Simulation summary

With RPBE, we obtain for a cluster of 3 Mo atoms on the clean Ti termination of TiN(111) (lowest form found, unreacted with the surface) (remark: the same calculation in r2SCAN+rVV10 missed its lab check; the program warned about an electronic state; the slab's magnetism may be an artefact) an energy gain per atom on clustering of isolated adatoms (positive if clustering is favorable) of 0.76 eV and an energy to remove one atom from the cluster as an isolated adatom of 0.81 eV.
Calculations on a cluster of 4 Fe atoms on a WSe₂ monolayer (lowest form found, unreacted with the surface) with r²SCAN+rVV10 (remark: this method missed its lab check) yield an energy gain per atom on clustering of isolated adatoms (positive if clustering is favorable) of 1.08 eV, an energy to remove one atom from the cluster as an isolated adatom of 1.97 eV, an energy per metal atom referenced to the bulk phase of the metal of 2.53 eV and an Eb/n relative to isolated gas-phase atoms (positive = bound) of 2.35 eV.